the aqueous cleavage of the Si-C bond of SiF3-CH2F (a cluster model of a low-k film, as made or after a plasma) by F⁻ (3 further explicit waters, etchant at 1 mol/L, associative path) was studied in DLPNO-CCSD(T)/CBS//B3LYP-D4 plus ωB97M-V/SMD solvation (remark: this method missed its lab check; no saddle was found, so a constrained structure stands in for it), where its G_rel of the 1st TS (forming Si–F bond, 25 °C, zero at separated reactants) equals 32.4 kJ mol⁻¹.
Within PBE0-D3(BJ)/SMD//B3LYP-D4, Si(SiH3)2(OH)-H + H2O (aqueous Si–H cleavage, H3PO4-assisted, Si cluster model) (3 further explicit waters, etchant at 1 mol/L, associative path) (remark: this method missed its lab check; the change with temperature is unreliable) is found to have a log10(k_Eyring/s⁻¹) per bond at 80 °C with 1 mol/L etchant of -3.3 and a log10(k_Eyring/s⁻¹) per bond at 160 °C with 1 mol/L etchant of -2.3.
Within rev-vdW-DF2, Al(CH3)2 adsorbed on Al-terminated RuAl(100) precovered with 2.5 Me-amd per nm² (1.61 nm² cell, Me-amd: N,N'-dimethylacetamidinate) (remark: this method missed its lab check on clean surfaces) is found to have a formation energy, ΔE_form, using solid Al, CH4 gas and H2 gas as references of 1.01 eV.
The band of the antisymmetric deformation of CH3 bonded to Si (6 modes per cell) at the reacting site after the step S-H* + SiMe3(NMe2) → S-SiMe3* + HNMe2 on zinc-blende ZnS(110), with one H2S for each top Zn, a third of them split into SH and H (1.2 nm² cell) was studied in r²SCAN+rVV10 (remark: not checked against measurements; the product may have lower forms), where its IR intensity per cell from the dynamic dipole normal to the surface equals 7.7 km/mol.
one oxygen atom introduced into the amorphous Ru72B28 structure (in one cell, at the highest saddle of the easiest endless path, with nearby atoms B 1.41, Ru 2.00, Ru 2.13, Ru 2.33, Ru 2.45 Å away, without zero-point energy) was studied in RPBE on rescaled r²SCAN geometries (remark: not checked against measurements; a most stable site has a host atom moved to another place, and a lower one may have been missed; an unconverged hop may be higher; for H in metallic glasses such barriers are mostly above the measured ones; a learned potential made the glass), where its Ea,diff equals 1.78 eV.
Within r²SCAN ΔSCF on r²SCAN+rVV10 geometries, a C atom (in C5HF6O2; bonded to O and 2 C, and to O of the surface) of reacted hexafluoroacetylacetone (enol) (split into C5HF6O2 (on Hf and O) and H (on O)) on clean monoclinic HfO2(001) surface (coverage 0.95 per nm²) (remark: not checked against measurements; the surface is metastable, as it has a lower form; other products may be lower) is found to have a ΔEB(C 1s) vs. C bonded to O and 2 C in Hhfac(g) (heavy-neighbor distances 1.23, 1.43 and 1.54 Å) of -0.56 eV, an initial-state part of the C 1s shift (relative to C bonded to O and 2 C in gaseous Hhfac, 1.23, 1.43 and 1.54 Å from its heavy neighbours) of 0.68 eV and a final-state (screening) part of the C 1s shift (relative to C bonded to O and 2 C in gaseous Hhfac, 1.23, 1.43 and 1.54 Å from its heavy neighbours) of -1.24 eV.
The Ge–Si complex (Ge_Si–Si_i) in diamond cubic Si [No. 227] (net spin 1 μB at charge +1 and 0 μB at charge 0, in a metastable form at charge 0) was studied in DD-r²SCAN (remark: one charge is never the lowest (negative U); it has rearranged away from the named sites; such values missed their lab check), where its vertical transition energy for radiative electron capture, initial charge state +1 equals 0.23 eV, its vertical photoionization energy for electron emission from charge state 0 equals 0.92 eV, its vertical emission energy for radiative hole capture at charge state 0 equals 0.23 eV and its vertical photoionization energy for hole emission from charge state +1 equals 0.91 eV.
a (110) superlattice of perovskite SrTiO3 and SrSnO3 (1 and 1 cation planes in turn, stress-free, space group P21) was studied in DFT-PBEsol (remark: not checked against measurements), where its lowest Γ-point optical phonon frequency (40-atom cell, no LO-TO splitting) equals 67 1/cm and its highest Γ-point optical phonon frequency (40-atom cell, without LO-TO splitting) equals 780 1/cm.
Intact adsorbed HNMe2 on clean, distorted cubic TaN(100) surface (coverage 0.65 per nm²) was studied in r²SCAN on r²SCAN+rVV10 geometries (remark: the thin slab distorts; the surface is metastable, as it has a lower form), where its work function with the adsorbate present equals 2.75 eV.
The reaction Y* + 3 F* + SiCl4(g) → YF2Cl(g) + SiFCl3(g) at the added Y atom (originally bonded to 6 F) on (010) YF3 with one additional YF3 unit (1.66 nm² cell) was studied in ωB97M-V//r²SCAN+rVV10 (remark: r2SCAN+rVV10 missed its lab check on which materials etch), where its ΔE_rxn per atom removed (overall reaction) equals 2.89 eV.
the gas-phase dissociative ionization e⁻ + ScCl2(NHtBu) → ScCl(NHtBu) + Cl⁺ + 2 e⁻ was studied in CCSD(T)//ωB97X-D3(BJ) (remark: not checked against measurements), where its reaction threshold energy from thermochemistry at 0 K equals 18.33 eV.
A Zn atom (bonded to 4 O; 3.75 Å from the defect) at an O vacancy holding two H (charge +2; as one H on metal and a hydroxyl; the missing O was bonded to 2 Ga and 1 Zn; nearest metals Ga at 1.7 Å, Zn at 2.0 Å, Ga at 2.9 Å, Zn at 3.0 Å and Ga at 3.3 Å) in a-Ga-Zn-O (cation ratio Ga:Zn = 1:5) was studied in HSE06 on r²SCAN geometries (remark: such values missed their lab check; a learned potential made the glass), where its ⁶⁷Zn NQCC (C_Q) equals 28.9 MHz.